With r2SCAN+rVV10, we obtain for the TiN/o-HfO2/TiN stack in short circuit ((001)-oriented Pca2_1 film, Ti-terminated (111) electrodes) (8 cation planes thick, rock-salt TiN strained to fit the film, abrupt single-domain model, polarization counted from cubic fluorite, with 1/2 O added for each outermost cation at its top interface, polarized toward the top interface) (remark: the same calculation in HSE06 missed its lab check) an n-type Schottky barrier with polarisation pointing away from the interface of 1.08 eV, a conduction-band offset from the electrode Fermi level (P toward the interface) of 0.87 eV, a hole injection barrier at the electrode from which the polarization points away of 3.87 eV and a depth of the valence-band maximum below the electrode Fermi level (P toward the interface) of 4.09 eV.

Calculations on a shorted capacitor of wurtzite Al0.86Sc0.14N (0001) between Ir(111) electrodes (8 cation planes thick, ordered alloy with zigzag chains of the rarer cation, fcc Ir strained to fit the film, abrupt single-domain model) with PBEsol with a finer k-mesh on r2SCAN+rVV10 geometries (remark: the same calculation in HSE06 missed its lab check) yield an n-type Schottky barrier with polarisation pointing away from the interface of 1.89 eV, a conduction-band offset from the electrode Fermi level (P toward the interface) of 2.18 eV, a hole injection barrier at the electrode from which the polarization points away of 1.52 eV and a depth of the valence-band maximum below the electrode Fermi level (P toward the interface) of 1.23 eV.

Calculations on a wurtzite-structured Zn0.67Mg0.33O(0001) thin film with rhenium (0001) top and bottom electrodes shorted together (hcp rhenium contacts strained to fit a film 8 cation layers thick, ordered alloy with the less common cation in zigzag chains, single polarization domain) with r2SCAN+rVV10 (remark: the same calculation in HSE06 missed its lab check; an interface reacted; a band edge is near the Fermi level in r2SCAN+rVV10, so carriers may spill into the film) yield an n-type Schottky barrier with polarisation pointing away from the interface of -0.40 eV, a conduction-band offset from the electrode Fermi level (P toward the interface) of 0.49 eV, a hole injection barrier at the electrode from which the polarization points away of 2.54 eV and a depth of the valence-band maximum below the electrode Fermi level (P toward the interface) of 1.65 eV.

With PBEsol with a finer k-mesh on r2SCAN+rVV10 geometries, we obtain for ferroelectric orthorhombic (Pca2_1) ZrO2(001) sandwiched between IrAl(110) electrodes under short-circuit conditions (single-domain slab with 8 cation planes, IrAl in the CsCl structure strained to fit it, atomically abrupt interfaces, polarization measured from the cubic fluorite structure) (remark: the same calculation in HSE06 missed its lab check) a conduction-band offset from the electrode Fermi level (P toward the interface) of 1.87 eV.

With PBEsol on r2SCAN+rVV10 geometries, we obtain for a shorted capacitor of polar (Pca21) ZrO2 (001) between Zr-ended ZrN(111) electrodes (8 cation planes thick, rock-salt ZrN strained to fit the film, abrupt single-domain model, polarization counted from cubic fluorite) (remark: the same calculation in HSE06 missed its lab check; the electrode is strained by up to 6.2%; a band edge is near the Fermi level in r2SCAN+rVV10, so carriers may spill into the film; electrons in the film probably pin an interface's barrier) an n-type Schottky barrier with polarisation pointing away from the interface of 0.65 eV and a conduction-band offset from the electrode Fermi level (P toward the interface) of 0.16 eV.

Calculations on a short-circuited capacitor of tetragonal P4mm BaTiO3(001) with Ir-terminated IrAl(001) electrodes (ferroelectric thickness 17 cation layers, TiO2 terminal planes, CsCl-structure IrAl contacts strained to match the film, ideally abrupt interfaces, one domain) with self-consistent HSE06 on r2SCAN+rVV10 geometries (remark: the same calculation in HSE06 missed its lab check; the electrode is strained by up to 6.2%; carriers spilled into the film in r2SCAN+rVV10, so barriers and fields reflect a pinned band edge, not the interface; a hybrid is unreliable in the metal) yield an n-type Schottky barrier with polarisation pointing away from the interface of 0.70 eV, a conduction-band offset from the electrode Fermi level (P toward the interface) of -0.19 eV, a hole injection barrier at the electrode from which the polarization points away of 2.62 eV and a depth of the valence-band maximum below the electrode Fermi level (P toward the interface) of 3.51 eV.

With TASK on r2SCAN+rVV10 geometries, we obtain for a shorted capacitor of tetragonal (P4mm) PbZr0.5Ti0.5O3 (001) between Ir-ended IrAl(001) electrodes (17 cation planes thick, ending in (Zr,Ti)O2, ordered alloy, CsCl-type IrAl strained to fit the film, abrupt single-domain model) (remark: the same calculation in HSE06 missed its lab check; the electrode is strained by up to 5.7%; sensitive to the k-mesh; carriers spilled into the film in r2SCAN+rVV10, so barriers and fields reflect a pinned band edge, not the interface) an n-type Schottky barrier with polarisation pointing away from the interface of 1.39 eV, a conduction-band offset from the electrode Fermi level (P toward the interface) of -0.19 eV, a hole injection barrier at the electrode from which the polarization points away of 2.04 eV and a depth of the valence-band maximum below the electrode Fermi level (P toward the interface) of 3.62 eV.

Calculations on a short-circuited TaC(111)/Al0.75Y0.25N(0001)/TaC(111) capacitor with a wurtzite film and Ta-terminated electrodes (8-cation-layer film, minority cations ordered in zigzag chains, NaCl-type TaC electrodes strained to the film's lattice, monodomain, sharp interfaces) with RPBE on r2SCAN+rVV10 geometries (remark: the same calculation in HSE06 missed its lab check; the electrode is strained by up to 6.2%) yield an n-type Schottky barrier with polarisation pointing away from the interface of 0.70 eV, a conduction-band offset from the electrode Fermi level (P toward the interface) of 0.97 eV, a hole injection barrier at the electrode from which the polarization points away of 2.16 eV and a depth of the valence-band maximum below the electrode Fermi level (P toward the interface) of 1.89 eV.

Calculations on the Nb(001)/Pca2_1-Hf0.5Zr0.5O2(001)/Nb(001) junction in short circuit (film: 8 cation layers, ordered alloy, single domain, electrodes: BCC Nb strained to film, interfaces: abrupt, polarization reference: cubic fluorite) with TASK on r2SCAN+rVV10 geometries (remark: the same calculation in HSE06 missed its lab check) yield an n-type Schottky barrier with polarisation pointing away from the interface of 1.65 eV, a conduction-band offset from the electrode Fermi level (P toward the interface) of 1.31 eV, a hole injection barrier at the electrode from which the polarization points away of 3.68 eV and a depth of the valence-band maximum below the electrode Fermi level (P toward the interface) of 4.03 eV.

With r2SCAN+rVV10, we obtain for a short-circuited capacitor of tetragonal P4mm PbZr0.5Ti0.5O3(001) with Co-terminated CoAl(001) electrodes (17 cation planes thick, ending in PbO, ordered alloy, CsCl-type CoAl strained to fit the film, abrupt single-domain model) (remark: the same calculation in HSE06 missed its lab check; sensitive to spin) an n-type Schottky barrier with polarisation pointing away from the interface of 1.21 eV, a conduction-band offset from the electrode Fermi level (P toward the interface) of 0.50 eV, a hole injection barrier at the electrode from which the polarization points away of 1.60 eV and a depth of the valence-band maximum below the electrode Fermi level (P toward the interface) of 2.31 eV.

With PBEsol with a finer k-mesh on r2SCAN+rVV10 geometries, we obtain for a shorted capacitor of wurtzite GaN (0001) between V(110) electrodes (8 cation planes thick, bcc V strained to fit the film, single domain) (remark: the same calculation in HSE06 missed its lab check; an interface reacted; a band edge is near the Fermi level in r2SCAN+rVV10, so carriers may spill into the film; in GaN, electron barriers came out too high and hole barriers too low) an n-type Schottky barrier with polarisation pointing away from the interface of -0.15 eV, a conduction-band offset from the electrode Fermi level (P toward the interface) of 0.90 eV, a hole injection barrier at the electrode from which the polarization points away of 2.03 eV and a depth of the valence-band maximum below the electrode Fermi level (P toward the interface) of 0.98 eV.

With r2SCAN+rVV10, we obtain for the Ta(110)/w-Ga0.67Sc0.33N(0001)/Ta(110) capacitor in short circuit (film of 8 cation monolayers, minority cations ordered in zigzag chains, bcc Ta strained in-plane to the film, single-domain) (remark: the same calculation in HSE06 missed its lab check; the electrode is strained by up to 6.4%; an interface reacted; rough, as the potential in the film isn't linear) an n-type Schottky barrier with polarisation pointing away from the interface of 1.25 eV, a conduction-band offset from the electrode Fermi level (P toward the interface) of 1.14 eV, a hole injection barrier at the electrode from which the polarization points away of 2.18 eV and a depth of the valence-band maximum below the electrode Fermi level (P toward the interface) of 2.29 eV.

Calculations on an orthorhombic (Pca2_1) Hf0.5Zr0.5O2(001) ferroelectric capacitor with W(110) electrodes at zero bias (N = 8 cation planes, ordered alloy, bcc W electrodes strained to the film, abrupt, single domain, P zero in cubic fluorite, top interface with a complete V outermost cation layer and 1/2 added O per outermost cation, P pointing toward the bottom interface) with PBEsol with a finer k-mesh on r2SCAN+rVV10 geometries (remark: the same calculation in HSE06 missed its lab check; sensitive to spin) yield an n-type Schottky barrier with polarisation pointing away from the interface of 1.74 eV, a conduction-band offset from the electrode Fermi level (P toward the interface) of 1.74 eV, a hole injection barrier at the electrode from which the polarization points away of 2.34 eV and a depth of the valence-band maximum below the electrode Fermi level (P toward the interface) of 2.34 eV.

Calculations on a shorted capacitor of tetragonal (P42/nmc) Hf0.5Zr0.5O2 (100) between O-ended RuO2(100) electrodes (8 cation planes thick, ordered alloy, clamped to the polar phase's lattice, pseudocubic indices, fourfold axis in the plane along the polar phase's long axis, rutile RuO2 strained to fit the film, abrupt single-domain model) with PBEsol on r2SCAN+rVV10 geometries (remark: the same calculation in HSE06 missed its lab check; an electrode reconstructed) yield a two-interface average electron barrier Φ_e of 2.46 eV and an average p-type Schottky barrier height of the two interfaces of 1.74 eV.

Calculations on a shorted capacitor of tetragonal (P42/nmc) HfO2 (100) between Ta-ended TaN(111) electrodes (8 cation planes thick, clamped to the polar phase's lattice, pseudocubic indices, fourfold axis in the plane along the polar phase's long axis, rock-salt TaN strained to fit the film, abrupt single-domain model) with HSE06 band edges on the r2SCAN+rVV10 line-up (remark: this method missed its lab check; an electrode reconstructed) yield a two-interface average electron barrier Φ_e of 1.25 eV and an average p-type Schottky barrier height of the two interfaces of 5.04 eV.

Calculations on an orthorhombic (Pca2_1) ZrO2(001) ferroelectric capacitor with W(110) electrodes at zero bias (8 cation planes thick, bcc W strained to fit the film, abrupt single-domain model, polarization counted from cubic fluorite, with 1/2 O removed and 1/2 N added for each outermost cation at its top interface, polarized away from the top interface) with PBEsol with a finer k-mesh on r2SCAN+rVV10 geometries (remark: the same calculation in HSE06 missed its lab check) yield an n-type Schottky barrier with polarisation pointing away from the interface of 1.22 eV, a conduction-band offset from the electrode Fermi level (P toward the interface) of 1.63 eV, a hole injection barrier at the electrode from which the polarization points away of 2.63 eV and a depth of the valence-band maximum below the electrode Fermi level (P toward the interface) of 2.21 eV.

Calculations on a shorted capacitor of polar (Pca21) HfO2 (111) between Ru(0001) electrodes (6 cation planes thick, hcp Ru strained to fit the film, abrupt single-domain model, polarization counted from cubic fluorite, with 1/2 H added for each outermost cation at its top interface, polarized away from the top interface) with RPBE on r2SCAN+rVV10 geometries (remark: the same calculation in HSE06 missed its lab check) yield an n-type Schottky barrier with polarisation pointing away from the interface of 2.10 eV, a conduction-band offset from the electrode Fermi level (P toward the interface) of 2.16 eV, a hole injection barrier at the electrode from which the polarization points away of 2.44 eV and a depth of the valence-band maximum below the electrode Fermi level (P toward the interface) of 2.38 eV.

Calculations on a shorted capacitor of tetragonal (P4mm) BaTiO3 (001) on SrO-ended SrRuO3(001) and under SrO-ended SrMoO3(001) (17 cation planes thick, ending in TiO2, cubic perovskite SrRuO3 and cubic perovskite SrMoO3 strained to fit the film, abrupt single-domain model, polarized away from the top interface, reached by spontaneous reversal from the opposite polarity) with PBEsol with a finer k-mesh on r2SCAN+rVV10 geometries (remark: the same calculation in HSE06 missed its lab check; sensitive to the k-mesh; sensitive to spin; a band edge is near the Fermi level in r2SCAN+rVV10, so carriers may spill into the film) yield an n-type Schottky barrier with polarisation pointing away from the interface of 0.19 eV, a conduction-band offset from the electrode Fermi level (P toward the interface) of 0.05 eV, a hole injection barrier at the electrode from which the polarization points away of 1.63 eV and a depth of the valence-band maximum below the electrode Fermi level (P toward the interface) of 1.77 eV.

With PBEsol on r2SCAN+rVV10 geometries, we obtain for a short-circuited capacitor of tetragonal P4mm PbTiO3(001) with Co-terminated CoAl(001) electrodes (16 cation planes thick, ending in TiO2 below and PbO above, CsCl-type CoAl strained to fit the film, abrupt single-domain model, polarized toward the top interface) (remark: the same calculation in HSE06 missed its lab check; carriers spilled into the film in r2SCAN+rVV10, so barriers and fields reflect a pinned band edge, not the interface) an n-type Schottky barrier with polarisation pointing away from the interface of 0.67 eV, a conduction-band offset from the electrode Fermi level (P toward the interface) of -0.20 eV, a hole injection barrier at the electrode from which the polarization points away of 0.98 eV and a depth of the valence-band maximum below the electrode Fermi level (P toward the interface) of 1.85 eV.

Calculations on a shorted capacitor of tetragonal (P4mm) PbZr0.5Ti0.5O3 (001) between Rh(001) electrodes (17 cation planes thick, ending in PbO, ordered alloy, fcc Rh strained to fit the film, single domain) with HSE06 band edges on the r2SCAN+rVV10 line-up (remark: this method missed its lab check; the electrode is strained by up to 6.0%; an interface reacted) yield an n-type Schottky barrier with polarisation pointing away from the interface of 1.46 eV, a conduction-band offset from the electrode Fermi level (P toward the interface) of 1.54 eV, a hole injection barrier at the electrode from which the polarization points away of 2.07 eV and a depth of the valence-band maximum below the electrode Fermi level (P toward the interface) of 1.99 eV.

Calculations on an orthorhombic (Pca2_1) Hf0.5Zr0.5O2(001) ferroelectric capacitor with Mo(110) electrodes at zero bias (8 cation planes thick, ordered alloy, bcc Mo strained to fit the film, abrupt single-domain model, polarization counted from cubic fluorite, with Mo in place of all the outermost cations and 1 O added for each outermost cation at its top interface, polarized toward the top interface) with r2SCAN+rVV10 (remark: the same calculation in HSE06 missed its lab check) yield an n-type Schottky barrier with polarisation pointing away from the interface of 1.64 eV, a conduction-band offset from the electrode Fermi level (P toward the interface) of 2.35 eV, a hole injection barrier at the electrode from which the polarization points away of 2.98 eV and a depth of the valence-band maximum below the electrode Fermi level (P toward the interface) of 2.27 eV.

With LDA on r2SCAN+rVV10 geometries, we obtain for ferroelectric orthorhombic (Pca2_1) Hf0.5Zr0.5O2(001) sandwiched between RuAl(110) electrodes under short-circuit conditions (8 cation planes thick, ordered alloy, CsCl-type RuAl strained to fit the film, abrupt single-domain model, polarization counted from cubic fluorite, with 1/2 O removed and 1/2 F added for each outermost cation at its top interface, polarized toward the top interface) (remark: the same calculation in HSE06 missed its lab check) an n-type Schottky barrier with polarisation pointing away from the interface of 1.37 eV, a conduction-band offset from the electrode Fermi level (P toward the interface) of 1.90 eV, a hole injection barrier at the electrode from which the polarization points away of 2.63 eV and a depth of the valence-band maximum below the electrode Fermi level (P toward the interface) of 2.10 eV.

With LDA on r2SCAN+rVV10 geometries, we obtain for the TaN/o-Hf0.5Zr0.5O2/TaN stack in short circuit ((001)-oriented Pca2_1 film, Ta-terminated (111) electrodes) (8 cation planes thick, ordered alloy, rock-salt TaN strained to fit the film, abrupt single-domain model, polarization counted from cubic fluorite, with 1/2 O removed and 1/2 F added for each outermost cation at its top interface, polarized away from the top interface) (remark: the same calculation in HSE06 missed its lab check) an n-type Schottky barrier with polarisation pointing away from the interface of 0.96 eV, a conduction-band offset from the electrode Fermi level (P toward the interface) of 1.47 eV, a hole injection barrier at the electrode from which the polarization points away of 3.05 eV and a depth of the valence-band maximum below the electrode Fermi level (P toward the interface) of 2.53 eV.

Calculations on a shorted capacitor of polar (Pca21) ZrO2 (001) between Ti-ended TiN(111) electrodes (8 cation planes thick, rock-salt TiN strained to fit the film, abrupt single-domain model, polarization counted from cubic fluorite, with 1/2 O added and 1/2 H added for each outermost cation at its top interface, polarized toward the top interface) with TASK on r2SCAN+rVV10 geometries (remark: the same calculation in HSE06 missed its lab check) yield an n-type Schottky barrier with polarisation pointing away from the interface of 1.05 eV, a conduction-band offset from the electrode Fermi level (P toward the interface) of 0.80 eV, a hole injection barrier at the electrode from which the polarization points away of 4.11 eV and a depth of the valence-band maximum below the electrode Fermi level (P toward the interface) of 4.36 eV.

Calculations on a short-circuited TiN(111)/Al0.67Sc0.33N(0001)/TiN(111) capacitor with a wurtzite film and Ti-terminated electrodes (8 cation planes thick, ordered alloy with zigzag chains of the rarer cation, rock-salt TiN strained to fit the film, abrupt single-domain model, with 1/3 H added for each outermost cation at its top interface, polarized toward the top interface) with PBEsol with a finer k-mesh on r2SCAN+rVV10 geometries (remark: the same calculation in HSE06 missed its lab check; the electrode is strained by up to 5.6%) yield an n-type Schottky barrier with polarisation pointing away from the interface of 0.52 eV, a conduction-band offset from the electrode Fermi level (P toward the interface) of 1.24 eV, a hole injection barrier at the electrode from which the polarization points away of 2.36 eV and a depth of the valence-band maximum below the electrode Fermi level (P toward the interface) of 1.65 eV.

With PBEsol with a finer k-mesh on r2SCAN+rVV10 geometries, we obtain for the WSi2(001)/Pca2_1-Hf0.5Zr0.5O2(001)/WSi2(001) junction in short circuit with Si termination of both electrodes (8 cation planes thick, ordered alloy, tetragonal WSi2 strained to fit the film, abrupt single-domain model, polarization counted from cubic fluorite) (remark: the same calculation in HSE06 missed its lab check) a conduction-band offset from the electrode Fermi level (P toward the interface) of 1.96 eV.

Calculations on the WN/o-Hf0.5Zr0.5O2/WN stack in short circuit ((001)-oriented Pca2_1 film, N-terminated (0001) electrodes) (single-domain ordered-alloy film of 8 cation layers, abrupt interfaces, NiAs-type WN coherently strained to the film, cubic fluorite as the polarization reference) with HSE06 band edges on the r2SCAN+rVV10 line-up (remark: this method missed its lab check; the electrode is strained by up to 7.2%; the relaxation didn't fully converge; an electrode reconstructed) yield an n-type Schottky barrier with polarisation pointing away from the interface of 1.61 eV and a depth of the valence-band maximum below the electrode Fermi level (P toward the interface) of 2.25 eV.

With PBEsol on r2SCAN+rVV10 geometries, we obtain for a wurtzite-phase ZnO(0001) film with top and bottom RhAl(110) electrodes shorted together (idealized single-domain stack with sharp interfaces, film of 8 cation planes, its in-plane lattice imposed on RhAl (CsCl prototype)) (remark: the same calculation in HSE06 missed its lab check; the electrode is strained by up to 6.0%; carriers spilled into the film in r2SCAN+rVV10, so barriers and fields reflect a pinned band edge, not the interface) an n-type Schottky barrier with polarisation pointing away from the interface of -1.07 eV, a conduction-band offset from the electrode Fermi level (P toward the interface) of -0.06 eV, a hole injection barrier at the electrode from which the polarization points away of 1.78 eV and a depth of the valence-band maximum below the electrode Fermi level (P toward the interface) of 0.76 eV.

Calculations on a shorted capacitor of wurtzite Al0.67Sc0.33N (0001) between Mo(110) electrodes (8 cation planes thick, ordered alloy with zigzag chains of the rarer cation, bcc Mo strained to fit the film, abrupt single-domain model, with 1/3 N added for each outermost cation at its top interface, polarized away from the top interface) with LDA on r2SCAN+rVV10 geometries (remark: the same calculation in HSE06 missed its lab check; an electrode reconstructed) yield an n-type Schottky barrier with polarisation pointing away from the interface of 0.89 eV, a conduction-band offset from the electrode Fermi level (P toward the interface) of 1.11 eV, a hole injection barrier at the electrode from which the polarization points away of 1.90 eV and a depth of the valence-band maximum below the electrode Fermi level (P toward the interface) of 1.68 eV.

Calculations on a Pt(110)/m-HfO2(001) (P21/c)/Pt(110) capacitor under short-circuit boundary conditions (8-cation-plane film at the polar phase's lattice, twofold axis a ∥ the polar phase's long axis, fcc Pt strained to fit the film, abrupt single-domain) with r2SCAN+rVV10 (remark: the same calculation in HSE06 missed its lab check; the electrode is strained by up to 6.2%; an electrode reconstructed) yield a two-interface average electron barrier Φ_e of 2.25 eV and an average p-type Schottky barrier height of the two interfaces of 2.38 eV.

Calculations on the Ir(111)/Pca2_1-Hf0.5Zr0.5O2(111)/Ir(111) junction in short circuit (6 cation planes thick, ordered alloy, fcc Ir strained to fit the film, abrupt single-domain model, polarization counted from cubic fluorite, with 1/2 O removed for each outermost cation at its top interface, polarized away from the top interface) with RPBE on r2SCAN+rVV10 geometries (remark: the same calculation in HSE06 missed its lab check) yield an n-type Schottky barrier with polarisation pointing away from the interface of 1.77 eV, a conduction-band offset from the electrode Fermi level (P toward the interface) of 2.03 eV, a hole injection barrier at the electrode from which the polarization points away of 2.35 eV and a depth of the valence-band maximum below the electrode Fermi level (P toward the interface) of 2.09 eV.

With TASK on r2SCAN+rVV10 geometries, we obtain for a shorted capacitor of polar (Pca21) Hf0.5Zr0.5O2 (001) on Ti-ended TiN(111) and under Al(111) (8 cation planes thick, ordered alloy, rock-salt TiN and fcc Al strained to fit the film, abrupt single-domain model, polarization counted from cubic fluorite, polarized away from the top interface) (remark: the same calculation in HSE06 missed its lab check; the top electrode is strained by up to 6.9%; an electrode reconstructed; the film became distorted at an interface) an n-type Schottky barrier with polarisation pointing away from the interface of 1.54 eV, a conduction-band offset from the electrode Fermi level (P toward the interface) of 0.51 eV, a hole injection barrier at the electrode from which the polarization points away of 3.74 eV and a depth of the valence-band maximum below the electrode Fermi level (P toward the interface) of 4.77 eV.